Computed values

Within r²SCAN+D3(BJ)-ATM, NbAlCa2O6 (Fm-3m, #225) is found to have a formation energy of -3.28 eV/atom. Within DFT-HSE06, InAu5 (P-62m, #189) is found to have a formation energy of -0.11 eV/atom. SnAuSc (P6_3mc, #186) was studied in DFT-r2SCAN, where its formation energy equals -0.77 eV/atom. Within DFT-HSE06, Pd4Ru2Sc3Zr3 (I4/mmm, #139) is found to have a formation energy of -0.89 eV/atom. SrMgSbH (P3m1) was studied in DFT (LDA), where its formation energy equals -0.80 eV/atom. Within DFT-HSE06, In3ScLa2Te6 (Cm, #8) is found to have a formation energy of -1.12 eV/atom. Within PET-OMAD-S (machine-learned potential), InMg2NaSe4 (I-42m, #121) is found to have a formation energy of -0.97 eV/atom. Ti5AgPt4 (Pmmm, #47) was studied in MACE-MPA-0 (machine-learned potential), where its formation energy equals -0.71 eV/atom. CoNiSn4 (R-3m) was studied in PET-OMat-S (machine-learned potential), where its formation energy equals -0.13 eV/atom. SnIrFeMn (Pmmm, #47) was studied in DFT-r2SCAN, where its formation energy equals -0.13 eV/atom. Y2NO (R-3m, #166) was studied in MS2, where its formation energy equals -2.53 eV/atom. Nb2ZrSi2C5 (R3m, #160) was studied in DFT (LDA) (remark: doubtful: it includes the strain energy of another functional's geometry), where its formation energy equals 0.11 eV/atom. Ga2Fe (Fm-3m, #225) was studied in PET-OMat-S (machine-learned potential) (remark: not the ground state), where its formation energy equals 0.06 eV/atom. Within r²SCAN+SOC, Al4ZrSc (F-43m, #216) is found to have a formation energy of -0.58 eV/atom. Within rVV10, ZrBa6Se5S3 (Fmm2, #42) (remark: doubtful: it includes the strain energy of another functional's geometry) is found to have a formation energy of -2.00 eV/atom. Within DFT-r2SCAN, PdRb2F3Br (Amm2, #38) is found to have a formation energy of -2.15 eV/atom. AgBa2P (R3m, #160) was studied in PET-OMat-S (machine-learned potential), where its formation energy equals -0.67 eV/atom. AlGa4N4Sb (R3m, #160) was studied in DFT (LDA) (remark: doubtful: it includes the strain energy of another functional's geometry), where its formation energy equals -0.67 eV/atom. Sr2CaAl3 (P4/mmm) was studied in DFT (LDA) (remark: doubtful: it includes the strain energy of another functional's geometry), where its formation energy equals -0.16 eV/atom. VPtTe3S (P3m1, #156) was studied in rVV10, where its formation energy equals -0.41 eV/atom. InBiSb2Se2Te4 (Pm) was studied in BEEF-vdW, where its formation energy equals -0.23 eV/atom. Within r²SCAN+SOC, ZrHf2N (Cmmm, #65) is found to have a formation energy of -1.05 eV/atom. Within DFT-PBEsol, InMg2 (I4/mmm, #139) is found to have a formation energy of -0.07 eV/atom. ordered Ga0.4Al0.6P0.6As0.4 (Imm2, #44) was studied in DFT-HSE06 (remark: doubtful: it includes the strain energy of another functional's geometry), where its formation energy equals -0.60 eV/atom. ordered PbSnSeTe0.5S0.5 (Cm, #8) was studied in DFT-PBEsol, where its formation energy equals -0.44 eV/atom. Within PET-OMat-S (machine-learned potential), ZrCrCN (R3m, #160) (remark: not the ground state) is found to have a formation energy of -0.72 eV/atom. Within LAK, CuBa2 (Amm2, #38) (remark: doubtful: it includes the strain energy of another functional's geometry) is found to have a formation energy of 0.07 eV/atom. Within DFT-PBEsol, LiYS2 (P2/m, #10) is found to have a formation energy of -1.88 eV/atom. TiAgKF6 (P312, #149) was studied in BEEF-vdW, where its formation energy equals -2.93 eV/atom. ZrSc4Ag (P4/mmm, #123) was studied in rMS-RPBEl, where its formation energy equals -0.08 eV/atom. AlGa2AuAs4 (I-42m, #121) was studied in PET-OMAD-S (machine-learned potential), where its formation energy equals -0.13 eV/atom. Within DFT-r2SCAN, ZrZnGa2 (P4/mmm) is found to have a formation energy of -0.53 eV/atom.